First-principles data

r2SCAN predicts that a (1 0 0)-oriented surface of SnSi2Ge3 in I-4m2, no. 119 (H-terminated 6.1 Å slab) has a VBM depth below vacuum of 4.59 eV. As measured, undoped ScN (Fm-3m) has a band gap of 0.9 eV. mBJ predicts that the point defect O_N in rock-salt scandium mononitride in Fm-3m, no. 225 (12.5% O-doped) has a theoretical maximum bandgap in the neighbourhood of the Fermi energy of 1.054 eV and a theoretical highest occupied to lowest unoccupied eigenvalue gap of 0.000 eV. PBE+D3(BJ) gives a nanosheet of Bi2Pd in I4/mmm, no. 139 (2L) a density of states within about 0.2 eV of the Fermi energy of 0.487 states/eV per atom. SevenNet-l3i5 (machine-learned potential) gives InAlO3 in C2/m, no. 12 an incompressibility of 139 GPa. PBE gives RbLuOS in R3m, no. 160 a V/N of 21.1 Å³/atom. revPBE+D3(BJ) predicts that a (11-20)-oriented surface of InGaAlAs3 in P3m1, no. 156 (4.2 Å thick film) (remark: doubtful: it includes the strain energy of another functional's geometry) has a surface energy γ of 0.72 J/m2. PBEsol predicts that a (0 1 0)-oriented surface of W2Mo in Fmmm, no. 69 (8.9 Å thick film) has a mean nearest-neighbour distance of 2.662 Å, a slab thickness between the outermost nuclei of 6.533 Å and a shortest interatomic distance of 2.655 Å. PBE+D3(BJ) predicts that the point defect Si_As (site 3 of 3) in a sheet of ordered GeAs0.5P0.5 (16.7% Si-doped) (remark: doubtful) has a VBM depth below vacuum of 5.24 eV.